First-principles data

According to rev-vdW-DF2//r2SCAN+rVV10, the etch step (*Si)2(*SiF)SnF + HF(g) → (*Si)(*SiF)SnF2 + *SiH (HF breaking the Sn-Si back bond; Sn in place of the reacting Si atom) on Si(100)-(2×1), with one F on each dimer atom (1.18 nm² cell) (remark: not checked against measurements) has an adsorption energy before reaction (negative if bound) of -0.60 eV and a reaction energy (from the separated reactants to the product) of 0.10 eV.

According to ωB97M-V//r2SCAN+rVV10, the ligand transfer F* + AlCl(CH3)2 → CH3* + AlFCl(CH3), which hands CH3 to a top Si atom (originally bonded to 3 O and 1 F) on amorphous SiO2 with 4.1 F per nm² (1.45 nm² cell) (remark: not checked against measurements; one patch of a glass that a learned potential made) has an adsorption energy before reaction (negative if bound) of -0.82 eV, a reaction energy (from the separated reactants to the separated products) of -0.56 eV, a reaction energy (from the separated reactants to the adsorbed products, before desorption) of -1.34 eV and a desorption energy of the gaseous product of 0.78 eV.